Simulation summary

PBEsol run on Gd,Ti-codoped t-ZrO₂ (P42/nmc) with 12.5% Gd and 6.25% Ti on the cation sublattice and 3.12% of O sites vacant for charge compensation, stress-free, one quasi-random Zr26Gd4Ti2O62 cell (remark: the same calculation in r2SCAN+rVV10 missed its lab check; the polar phase is strongly distorted; the tetragonal cell has distorted in this method) finished: energy relative to the polar orthorhombic Pca2_1 phase = -31.0 meV per formula unit
rev-vdW-DF2 run on loss of one H atom from adsorbed BH₂Cl to the Ru(0001) surface, leaving BHCl* and H* (remark: not checked against measurements) finished: reaction energy E_rxn, non-interacting separate adsorbates = 0.01 eV